Formula, Symmetry, Method, Mean distance from the Ag site to its 2 nearest neighbours [Å]
Rb2AuAgSe2, C2/m, DFT-r2SCAN, 2.504